First-principles data

## trigonal La₂O₃(01-11)/hexagonal MoTe₂(0001) stack, coincidence cell 2
r2SCAN+rVV10 results
ideal work of separation: 0.369 J m-2
shortest interfacial contact distance: 3.09 angstrom
interfacial dipole shift: -0.349 eV

## In(101)/ScB₂(11-20) stack, coincidence cell 3
r2SCAN+rVV10 results
ideal work of separation: 2.12 J m-2
shortest interfacial contact distance: 2.54 angstrom
contact potential difference V_CPD: 0.181 eV

## SrPd₅(0001)/NiSi₂(110) stack
r2SCAN+rVV10 results
ideal work of separation: 3.63 J m-2
shortest interfacial contact distance: 2.28 angstrom
contact potential difference V_CPD: 0.379 eV

## CaF₂(110)/HgCdTe₂(100) [zincblende (110)] stack
r2SCAN+rVV10 results
ideal work of separation: 0.251 J m-2
shortest interfacial contact distance: 2.27 angstrom
interfacial dipole shift: -1.14 eV

## SiGe(110)/MgI₂(01-11) stack
r2SCAN+rVV10 results
ideal work of separation: 0.495 J m-2
shortest interfacial contact distance: 2.64 angstrom
interfacial dipole shift: 0.118 eV

## LiOH(001)/BaO(100) stack
r2SCAN+rVV10 results
ideal work of separation: 0.654 J m-2
shortest interfacial contact distance: 1.62 angstrom
interfacial dipole shift: -0.404 eV

## Yb₃Si₅(10-11)/Cu(110) stack, coincidence cell 2
r2SCAN+rVV10 results
ideal work of separation: 2.58 J m-2
shortest interfacial contact distance: 2.26 angstrom
contact potential difference V_CPD: -1.49 eV

## SrO(100)/polar orthorhombic ZrO₂(100) stack
r2SCAN+rVV10 results
ideal work of separation: 1.31 J m-2
shortest interfacial contact distance: 2.18 angstrom
interfacial dipole shift: -3.01 eV

## RuAl(110)/Mo₃Te₄(10-11) stack, coincidence cell 2
r2SCAN+rVV10 results
ideal work of separation: 1.72 J m-2
shortest interfacial contact distance: 2.44 angstrom
contact potential difference V_CPD: -0.235 eV

## P42/mnm TaO2(100) on Fm-3m HfO2(111), fit 2
r2SCAN+rVV10 results
remark: this method failed a lab check: work of separation
ideal work of separation: 1.67 J m-2

## BaNb₄O₆(001)/CdTe(100) stack
r2SCAN+rVV10 results
remark: this method failed a lab check: work of separation
ideal work of separation: 0.596 J m-2

## NbIr(100)/PtO₂(100) stack
r2SCAN+rVV10 results
remark: this method failed a lab check: work of separation
ideal work of separation: 5.43 J m-2

## NiAl(110) on YF3(111) (β-YF3 structure)
r2SCAN+rVV10 results
remark: this method failed a lab check: a work of adhesion's change between two substrates
ideal work of separation: 0.590 J m-2
adhesion work (no more than twice the surface energy of the metal): 0.589 J m-2
equilibrium wetting angle θ_eq: 135 deg

## As(0001)/Nb₃Se₄(10-10) stack
r2SCAN+rVV10 results
ideal work of separation: 0.929 J m-2
shortest interfacial contact distance: 2.62 angstrom
contact potential difference V_CPD: 1.03 eV

## Co₂FeSi(110)/ThTe(110) stack
r2SCAN+rVV10 results
ideal work of separation: 2.78 J m-2
shortest interfacial contact distance: 2.68 angstrom
contact potential difference V_CPD: 2.36 eV

## ZnTiO₃(10-14)/cubic CdS(110) stack
r2SCAN+rVV10 results
ideal work of separation: 0.648 J m-2
shortest interfacial contact distance: 2.22 angstrom
interfacial dipole shift: 0.250 eV